First-principles data

| Formula | Space group | Case | observed | Functional | Result |
|---|---|---|---|---|---|
| (100)-oriented Ag<sub>2</sub>GeMgS<sub>4</sub> surface | #82 | 14.1 Å thick | - | vdW-DF3-opt2 | electron affinity (EA) 5.09 eV |
| (110)-oriented ordered Hg<sub>0.5</sub>Zn<sub>0.5</sub>Te surface | #122 | 13.4 Å thick | - | DFT-PBEsol | surface formation energy 0.25 J/m2 |
| (100)-oriented AlCaN<sub>3</sub>Si surface | #4 | 14.7 Å thick | bulk AlCaN3Si (orthorhombic, Cmc21): band gap 4.91 eV | hybrid DFT (HSE06) | computed smallest direct gap 3.391 eV |
| beta-BiI | #12 | Se at the I position (site 2 of 2), sublattice concentration 1/12 | - | r²SCAN+D3(BJ) | lattice parameter a 14.62 angstrom; cell length b 4.354 angstrom; c-axis length 10.68 angstrom; mean distance between the dopant and its 2 nearest neighbours 2.738 angstrom; ΔV/V (per-atom volumes) -2.389 % |
| (110)-oriented AgPtScZn surface | #216 | 6.8 Å thick | - | hybrid DFT (HSE06) | computed band gap E<sub>g</sub> 0.00 eV |
| Al<sub>7</sub>La<sub>4</sub>NiPd<sub>6</sub>Pt<sub>2</sub> | #111 | large pair separation | - | TM | DOS near E<sub>F</sub> (about ±0.4 eV) 0.721 states/eV per atom |
| NbNi<sub>5</sub> | #216 | neutral antisite Ni on the Nb sublattice, 24-atom supercell | - | DFT (r2SCAN) | DOS near E<sub>F</sub> (about ±0.4 eV) 1.035 states/eV per atom; spin polarization around the Fermi energy -37.60 %; net spin magnetization integrated over the cell 6.82 μB; largest local spin magnetic moment μ<sub>spin</sub> 1.014 μB |
| (100)-oriented Ag<sub>2</sub>CaGeS<sub>4</sub> surface | #23 | 10.2 Å thick | - | DFT (r2SCAN) | ⟨d<sub>NN</sub>⟩ 2.389 angstrom; slab thickness between the outermost nuclei 9.497 angstrom; shortest interatomic distance d<sub>min</sub> 2.220 angstrom |